Calculated properties

At the DFT-r2SCAN level, an O atom (bonded to 1 Ga and 3 Zn at 1.87 to 2.02 Å) in amorphous indium gallium zinc oxide with an atomic ratio of In:Ga:Zn = 1:1:2 (defect-free, quenched sample 8) (remark: such values missed their lab check; a learned potential made the glass) shows a ¹⁷O quadrupolar coupling constant C_Q of -1.76 MHz and a η (EFG) of 0.83. At the DFT-r2SCAN level, an O atom (bonded to 2 Ga and 2 Zn; 3.47 Å from the defect) at an O vacancy holding two H (charge 0; as two H on metals; the missing O was bonded to 2 Ga and 1 Zn; nearest metals Ga at 1.8 Å, Ga at 1.9 Å, Zn at 2.4 Å, Zn at 2.6 Å and Ga at 3.4 Å) in amorphous Ga-Zn-O with Ga:Zn = 1:1 (remark: such values missed their lab check; a learned potential made the glass; includes a lasting rearrangement of the glass; the sign means little, as η is near 1) shows a ¹⁷O quadrupolar coupling constant C_Q of 3.00 MHz and a η (EFG) of 0.94. At the LAK on r2SCAN geometries level, an O atom (bonded to 1 Ga and 3 Zn; 3.99 Å from the defect) at interstitial H (charge +1; as a hydroxyl; nearest metals Zn at 2.4 Å, Ga at 2.4 Å, Zn at 2.5 Å, Zn at 2.7 Å and Ga at 2.9 Å) in amorphous Ga-Zn-O with Ga:Zn = 1:2 (remark: such values missed their lab check; a learned potential made the glass) shows a ¹⁷O quadrupolar coupling constant C_Q of 1.78 MHz. According to HSE06 on r2SCAN geometries, an O atom (bonded to 1 Ga and 2 Zn; 2.90 Å from the defect) at an O vacancy holding two H (charge 0; as two H on metals; the missing O was bonded to 2 Ga and 1 Zn; nearest metals Ga at 1.7 Å, Ga at 1.9 Å, Zn at 2.0 Å, Ga at 3.0 Å and Ga at 3.2 Å) in amorphous Ga-Zn-O with Ga:Zn = 5:1 (remark: such values missed their lab check; a learned potential made the glass) has a ¹⁷O quadrupolar coupling constant C_Q of 5.39 MHz. According to HSE06 on r2SCAN geometries, an O atom (bonded to 1 In, 1 Ga and 2 Zn; 3.25 Å from the defect) at interstitial H (charge -1; as H on metal; nearest metals Zn at 1.6 Å, Ga at 1.9 Å, Ga at 3.0 Å, Ga at 3.1 Å and Ga at 3.2 Å) in amorphous indium gallium zinc oxide with an atomic ratio of In:Ga:Zn = 1:2:1 (remark: such values missed their lab check; a learned potential made the glass; usually not the lowest form at this charge) has a ¹⁷O quadrupolar coupling constant C_Q of -2.74 MHz. At the HSE06 on r2SCAN geometries level, an O atom (bonded to 1 In and 2 Ga; 2.72 Å from the defect) at an O vacancy (charge +2; the missing O was bonded to 3 In and 1 Ga; nearest metals Ga at 2.3 Å, In at 2.3 Å, In at 2.4 Å, In at 2.7 Å and Ga at 2.9 Å) in amorphous In-Ga oxide (In:Ga = 1:2) (remark: such values missed their lab check; a learned potential made the glass) shows a ¹⁷O quadrupolar coupling constant C_Q of 5.17 MHz. According to HSE06 on r2SCAN geometries, an O atom (bonded to 2 Ga at 1.79 to 1.84 Å) in amorphous Ga2O3 (defect-free, quenched sample 6) (remark: such values missed their lab check; a learned potential made the glass) has a ¹⁷O quadrupolar coupling constant C_Q of -6.13 MHz. According to LAK on r2SCAN geometries, an O atom (bonded to 4 Zn; 1.80 Å from the defect) at interstitial H (charge -1; as a hydroxyl; nearest metals Zn at 2.2 Å, Zn at 2.2 Å, Zn at 2.6 Å, In at 2.7 Å and In at 2.9 Å) in amorphous In-Zn-O with In:Zn = 1:2 (remark: such values missed their lab check; a learned potential made the glass; it may ionize in a larger cell; metals trap two of the electrons, and in HSE06 such forms are almost never as stable as charge +1; the sign means little, as η is near 1) has a ¹⁷O quadrupolar coupling constant C_Q of 2.91 MHz. At the DFT-r2SCAN level, an O atom (bonded to 3 In at 2.07 to 2.15 Å) in amorphous indium gallium zinc oxide with an atomic ratio of In:Ga:Zn = 10:1:1 (defect-free, quenched sample 5) (remark: such values missed their lab check; a learned potential made the glass) shows a ¹⁷O quadrupolar coupling constant C_Q of 5.02 MHz and a η (EFG) of 0.16. According to HSE06 on r2SCAN geometries, an O atom (bonded to 4 In; 3.21 Å from the defect) at interstitial H (charge +1; as a hydroxyl; nearest metals Zn at 2.5 Å, In at 2.5 Å, In at 2.8 Å, In at 2.9 Å and Ga at 2.9 Å) in amorphous indium gallium zinc oxide with an atomic ratio of In:Ga:Zn = 3:1:2 (remark: such values missed their lab check; a learned potential made the glass) has a ¹⁷O quadrupolar coupling constant C_Q of -1.69 MHz. At the HSE06 on r2SCAN geometries level, an O atom (bonded to 3 In; to 4 In without the defect; 2.00 Å from the defect) at an O vacancy with one H 3.2 Å away (charge -1; as H on metal; the missing O was bonded to 4 In; the metals nearest to the vacant site are In at 1.8 Å, In at 1.8 Å, In at 2.4 Å, In at 3.8 Å and In at 3.8 Å) in amorphous In-Ga-O with In:Ga = 3:1 (remark: such values missed their lab check; a learned potential made the glass; metals trap two of the electrons, and in HSE06 such forms are almost never as stable as charge +1) shows a ¹⁷O quadrupolar coupling constant C_Q of 6.09 MHz. According to DFT-r2SCAN, an O atom (neighbours Ga at 1.83 Å (which has 4 O), Ga at 1.87 Å (4 O), Zn at 1.94 Å (3 O); 2.61 Å from the defect) at interstitial H (charge -1; as H on metal; nearest metals Zn at 1.6 Å, Zn at 1.7 Å, Zn at 2.8 Å, Ga at 3.0 Å and Zn at 3.1 Å) in amorphous Ga-Zn-O with Ga:Zn = 2:1 (remark: such values missed their lab check; a learned potential made the glass; usually not the lowest form at this charge) has a ¹⁷O quadrupolar coupling constant C_Q of 5.21 MHz and a η (EFG) of 0.21. At the DFT-r2SCAN level, an O atom (bonded to 1 In and 3 Ga at 1.87 to 2.28 Å) in amorphous In-Ga oxide (In:Ga = 1:5) (defect-free, quenched sample 7) (remark: such values missed their lab check; a learned potential made the glass) shows a ¹⁷O quadrupolar coupling constant C_Q of -3.99 MHz and a η (EFG) of 0.20. According to DFT-r2SCAN, an O atom (bonded to 3 In and 1 Zn; 2.77 Å from the defect) at an O vacancy (charge +2; the missing O was bonded to 2 In and 1 Zn; nearest metals In at 2.2 Å, In at 2.3 Å, Zn at 2.5 Å, Zn at 2.9 Å and Ga at 3.5 Å) in amorphous indium gallium zinc oxide with an atomic ratio of In:Ga:Zn = 2:1:2 (remark: such values missed their lab check; a learned potential made the glass) has a ¹⁷O quadrupolar coupling constant C_Q of -2.69 MHz and a η (EFG) of 0.26. According to DFT-r2SCAN, an O atom (neighbours Ga at 1.92 Å (which has 3 O), Zn at 1.92 Å (4 O), Zn at 2.11 Å (4 O), Zn at 2.16 Å (5 O); 2.72 Å from the defect) at an O vacancy holding one H (charge -1; as H on metal; the missing O was bonded to 1 Ga and 2 Zn; nearest metals Ga at 1.5 Å, Zn at 1.5 Å, Zn at 1.9 Å, Zn at 3.1 Å and Zn at 3.2 Å) in amorphous Ga-Zn-O with Ga:Zn = 1:5 (remark: such values missed their lab check; a learned potential made the glass; it may ionize in a larger cell; metals trap two of the electrons, and in HSE06 such forms are almost never as stable as charge +1) has a ¹⁷O quadrupolar coupling constant C_Q of 2.04 MHz and a η (EFG) of 0.57. At the HSE06 on r2SCAN geometries level, an O atom (bonded to 1 In, 1 Ga and 1 Zn at 1.86 to 2.15 Å) in amorphous indium gallium zinc oxide with an atomic ratio of In:Ga:Zn = 2:1:3 (defect-free, quenched sample 6) (remark: such values missed their lab check; a learned potential made the glass) shows a ¹⁷O quadrupolar coupling constant C_Q of 5.24 MHz. According to HSE06 on r2SCAN geometries, an O atom (bonded to 3 In and 1 Zn; to 4 In without the defect; 2.92 Å from the defect) at an O vacancy holding two H (charge 0; as two H on metals; the missing O was bonded to 4 In; nearest metals In at 1.9 Å, In at 2.1 Å, In at 2.4 Å, In at 2.6 Å and In at 3.4 Å) in amorphous In-Zn-O with In:Zn = 2:1 (remark: such values missed their lab check; a learned potential made the glass) has a ¹⁷O quadrupolar coupling constant C_Q of -2.63 MHz. At the LAK on r2SCAN geometries level, an O atom (bonded to 2 In and 1 Ga; 3.22 Å from the defect) at interstitial H (charge -1; as H on metal; nearest metals In at 1.8 Å, In at 2.2 Å, Ga at 3.0 Å, Zn at 3.6 Å and In at 3.7 Å) in amorphous In-Ga-Zn oxide (In:Ga:Zn = 3:2:1) (remark: such values missed their lab check; a learned potential made the glass; usually not the lowest form at this charge; includes a lasting rearrangement of the glass) shows a ¹⁷O quadrupolar coupling constant C_Q of 4.82 MHz. According to DFT-r2SCAN, an O atom (bonded to 1 In and 3 Zn; 3.39 Å from the defect) at interstitial H (charge +1; as a hydroxyl; nearest metals In at 2.6 Å, In at 2.7 Å, In at 2.7 Å, Zn at 2.9 Å and Ga at 2.9 Å) in amorphous In-Ga-Zn oxide (In:Ga:Zn = 5:1:6) (remark: such values missed their lab check; a learned potential made the glass; includes a lasting rearrangement of the glass; the sign means little, as η is near 1) has a ¹⁷O quadrupolar coupling constant C_Q of -2.09 MHz and a η (EFG) of 0.97. At the HSE06 on r2SCAN geometries level, an O atom (bonded to 3 In; to 4 In without the defect; 3.02 Å from the defect) at an O vacancy (charge 0; the missing O was bonded to 4 In; nearest metals In at 1.9 Å, In at 2.1 Å, In at 2.3 Å, In at 2.8 Å and In at 3.9 Å) in amorphous In2O3 (remark: such values missed their lab check; a learned potential made the glass; the structure isn't a minimum in HSE06; it may ionize in a larger cell) shows a ¹⁷O quadrupolar coupling constant C_Q of 5.09 MHz. According to DFT-r2SCAN, an O atom (bonded to 4 Zn at 1.94 to 2.04 Å) in amorphous In-Zn oxide (In:Zn = 1:3) (defect-free, quenched sample 7) (remark: such values missed their lab check; a learned potential made the glass) has a ¹⁷O quadrupolar coupling constant C_Q of -1.63 MHz and a η (EFG) of 0.85. At the HSE06 on r2SCAN geometries level, an O atom (bonded to 2 In and 1 Ga; 3.93 Å from the defect) at interstitial H (charge +1; as a hydroxyl; nearest metals In at 2.5 Å, In at 2.5 Å, In at 2.8 Å, In at 3.0 Å and In at 3.1 Å) in amorphous In-Ga oxide (In:Ga = 2:1) (remark: such values missed their lab check; a learned potential made the glass) shows a ¹⁷O quadrupolar coupling constant C_Q of 5.91 MHz. According to DFT-r2SCAN, an O atom (bonded to 1 In, 1 Ga and 1 Zn; 3.52 Å from the defect) at interstitial H (charge +1; as a hydroxyl; nearest metals Zn at 2.5 Å, Zn at 2.5 Å, Zn at 2.6 Å, Ga at 3.1 Å and In at 3.6 Å) in amorphous indium gallium zinc oxide with an atomic ratio of In:Ga:Zn = 1:3:6 (remark: such values missed their lab check; a learned potential made the glass; includes a lasting rearrangement of the glass) has a ¹⁷O quadrupolar coupling constant C_Q of 5.22 MHz and a η (EFG) of 0.31. At the LAK on r2SCAN geometries level, an O atom (bonded to 3 In and 1 Ga; 3.15 Å from the defect) at an O vacancy (charge 0; the missing O was bonded to 4 In; nearest metals In at 1.8 Å, In at 2.1 Å, In at 2.2 Å, In at 2.8 Å and In at 3.5 Å) in amorphous indium gallium zinc oxide with an atomic ratio of In:Ga:Zn = 4:1:1 (remark: such values missed their lab check; a learned potential made the glass; includes a lasting rearrangement of the glass) shows a ¹⁷O quadrupolar coupling constant C_Q of -4.01 MHz.